Formula	System	Functional	Remark	Result
gaseous Ti(NMe2)2	name: bis(dimethylamido)titanium	G0W0@ωB97X-D3(BJ)//ωB97X-D3(BJ)	not checked against measurements	binding energy of occupied level 13 counted down from the HOMO, degenerate levels counted once 19.6 eV; binding energy of occupied level 14 counted down from the HOMO, degenerate levels counted once 22.7 eV; binding energy of occupied level 15 counted down from the HOMO, degenerate levels counted once 26.8 eV
gaseous SiHEt2	name: diethylhydridosilicon	G0W0@ωB97X-D3(BJ)//ωB97X-D3(BJ)	not checked against measurements	binding energy of occupied level 13 counted down from the HOMO, degenerate levels counted once 20.5 eV; binding energy of occupied level 14 counted down from the HOMO, degenerate levels counted once 24.2 eV
gaseous InMe(NCO)	name: (isocyanato)(methyl)indium	G0W0@ωB97X-D3(BJ)//ωB97X-D3(BJ)	not checked against measurements	binding energy of occupied level 13 counted down from the HOMO, degenerate levels counted once 25.1 eV; binding energy of occupied level 14 counted down from the HOMO, degenerate levels counted once 27.7 eV; binding energy of occupied level 15 counted down from the HOMO, degenerate levels counted once 32.9 eV
gaseous SiMe(OMe)3	name: trimethoxy(methyl)silane	G0W0@ωB97X-D3(BJ)//ωB97X-D3(BJ)	-	binding energy of occupied level 13 counted down from the HOMO, degenerate levels counted once 17.9 eV
gaseous MoFCl5	name: pentachlorofluoromolybdenum	G0W0@ωB97X-D3(BJ)//ωB97X-D3(BJ)	not checked against measurements	binding energy of occupied level 13 counted down from the HOMO, degenerate levels counted once 25.3 eV; binding energy of occupied level 14 counted down from the HOMO, degenerate levels counted once 25.9 eV; binding energy of occupied level 15 counted down from the HOMO, degenerate levels counted once 36.1 eV
gaseous SiH2(NMe2)	name: (dimethylamido)dihydridosilicon	G0W0@ωB97X-D3(BJ)//ωB97X-D3(BJ)	not checked against measurements	binding energy of occupied level 13 counted down from the HOMO, degenerate levels counted once 21.0 eV; binding energy of occupied level 14 counted down from the HOMO, degenerate levels counted once 23.4 eV; binding energy of occupied level 15 counted down from the HOMO, degenerate levels counted once 28.1 eV
gaseous Ni(acac)	name: (acetylacetonato)nickel	G0W0@ωB97X-D3(BJ)//ωB97X-D3(BJ)	not checked against measurements	binding energy of occupied level 13 counted down from the HOMO, degenerate levels counted once 11.1 eV; binding energy of occupied level 14 counted down from the HOMO, degenerate levels counted once 12.4 eV; binding energy of occupied level 15 counted down from the HOMO, degenerate levels counted once 13.0 eV; binding energy of occupied level 16 counted down from the HOMO, degenerate levels counted once 13.6 eV; binding energy of occupied level 17 counted down from the HOMO, degenerate levels counted once 13.7 eV; binding energy of occupied level 18 counted down from the HOMO, degenerate levels counted once 14.2 eV
gaseous Ru(dmpd)2	name: bis(2,4-dimethylpentadienyl)ruthenium	G0W0@ωB97X-D3(BJ)//ωB97X-D3(BJ)	not checked against measurements	binding energy of occupied level 13 counted down from the HOMO, degenerate levels counted once 13.4 eV; binding energy of occupied level 14 counted down from the HOMO, degenerate levels counted once 13.8 eV; binding energy of occupied level 15 counted down from the HOMO, degenerate levels counted once 14.0 eV; binding energy of occupied level 16 counted down from the HOMO, degenerate levels counted once 14.4 eV; binding energy of occupied level 17 counted down from the HOMO, degenerate levels counted once 14.6 eV; binding energy of occupied level 18 counted down from the HOMO, degenerate levels counted once 14.9 eV
gaseous Co(MeCp)H	name: hydrido(methylcyclopentadienyl)cobalt	G0W0@ωB97X-D3(BJ)//ωB97X-D3(BJ)	not checked against measurements	binding energy of occupied level 13 counted down from the HOMO, degenerate levels counted once 12.7 eV; binding energy of occupied level 14 counted down from the HOMO, degenerate levels counted once 12.9 eV; binding energy of occupied level 15 counted down from the HOMO, degenerate levels counted once 13.0 eV; binding energy of occupied level 16 counted down from the HOMO, degenerate levels counted once 13.3 eV; binding energy of occupied level 17 counted down from the HOMO, degenerate levels counted once 13.4 eV; binding energy of occupied level 18 counted down from the HOMO, degenerate levels counted once 13.6 eV
gaseous WCl4(OiPr)2	name: tetrachlorodiisopropoxotungsten	G0W0@ωB97X-D3(BJ)//ωB97X-D3(BJ)	not checked against measurements	binding energy of occupied level 13 counted down from the HOMO, degenerate levels counted once 13.3 eV; binding energy of occupied level 14 counted down from the HOMO, degenerate levels counted once 13.4 eV; binding energy of occupied level 15 counted down from the HOMO, degenerate levels counted once 13.8 eV; binding energy of occupied level 16 counted down from the HOMO, degenerate levels counted once 13.9 eV; binding energy of occupied level 17 counted down from the HOMO, degenerate levels counted once 14.0 eV; binding energy of occupied level 18 counted down from the HOMO, degenerate levels counted once 14.2 eV
gaseous TaCl4(StBu)	name: (tert-butanethiolato)tetrachlorotantalum	G0W0@ωB97X-D3(BJ)//ωB97X-D3(BJ)	not checked against measurements	binding energy of occupied level 13 counted down from the HOMO, degenerate levels counted once 14.0 eV; binding energy of occupied level 14 counted down from the HOMO, degenerate levels counted once 14.3 eV; binding energy of occupied level 15 counted down from the HOMO, degenerate levels counted once 14.4 eV; binding energy of occupied level 16 counted down from the HOMO, degenerate levels counted once 15.7 eV; binding energy of occupied level 17 counted down from the HOMO, degenerate levels counted once 16.1 eV; binding energy of occupied level 18 counted down from the HOMO, degenerate levels counted once 18.4 eV
gaseous CrO2H(OiPr)	name: hydrido(isopropoxo)dioxochromium	G0W0@ωB97X-D3(BJ)//ωB97X-D3(BJ)	not checked against measurements	binding energy of occupied level 13 counted down from the HOMO, degenerate levels counted once 15.6 eV; binding energy of occupied level 14 counted down from the HOMO, degenerate levels counted once 16.4 eV; binding energy of occupied level 15 counted down from the HOMO, degenerate levels counted once 17.1 eV; binding energy of occupied level 16 counted down from the HOMO, degenerate levels counted once 20.2 eV; binding energy of occupied level 17 counted down from the HOMO, degenerate levels counted once 23.2 eV; binding energy of occupied level 18 counted down from the HOMO, degenerate levels counted once 25.2 eV
gaseous Co(SiH3)(CO)4	name: tetracarbonyl(silyl)cobalt	G0W0@ωB97X-D3(BJ)//ωB97X-D3(BJ)	not checked against measurements	binding energy of occupied level 13 counted down from the HOMO, degenerate levels counted once 20.0 eV; binding energy of occupied level 14 counted down from the HOMO, degenerate levels counted once 35.2 eV
gaseous WF6(NHMe2)	name: (dimethylamine)hexafluorotungsten	G0W0@ωB97X-D3(BJ)//ωB97X-D3(BJ)	not checked against measurements	binding energy of occupied level 13 counted down from the HOMO, degenerate levels counted once 16.5 eV; binding energy of occupied level 14 counted down from the HOMO, degenerate levels counted once 16.6 eV; binding energy of occupied level 15 counted down from the HOMO, degenerate levels counted once 17.1 eV; binding energy of occupied level 16 counted down from the HOMO, degenerate levels counted once 17.5 eV; binding energy of occupied level 17 counted down from the HOMO, degenerate levels counted once 17.8 eV; binding energy of occupied level 18 counted down from the HOMO, degenerate levels counted once 18.1 eV
gaseous HfPh(OMe)3	name: trimethoxo(phenyl)hafnium	G0W0@ωB97X-D3(BJ)//ωB97X-D3(BJ)	not checked against measurements	binding energy of occupied level 13 counted down from the HOMO, degenerate levels counted once 15.4 eV; binding energy of occupied level 14 counted down from the HOMO, degenerate levels counted once 15.5 eV; binding energy of occupied level 15 counted down from the HOMO, degenerate levels counted once 16.6 eV; binding energy of occupied level 16 counted down from the HOMO, degenerate levels counted once 18.9 eV; binding energy of occupied level 17 counted down from the HOMO, degenerate levels counted once 21.9 eV; binding energy of occupied level 18 counted down from the HOMO, degenerate levels counted once 22.8 eV
gaseous HfCp(OH)2	name: (cyclopentadienyl)dihydroxohafnium	G0W0@ωB97X-D3(BJ)//ωB97X-D3(BJ)	not checked against measurements	binding energy of occupied level 13 counted down from the HOMO, degenerate levels counted once 18.1 eV; binding energy of occupied level 14 counted down from the HOMO, degenerate levels counted once 22.6 eV; binding energy of occupied level 15 counted down from the HOMO, degenerate levels counted once 27.0 eV; binding energy of occupied level 16 counted down from the HOMO, degenerate levels counted once 29.4 eV; binding energy of occupied level 17 counted down from the HOMO, degenerate levels counted once 39.0 eV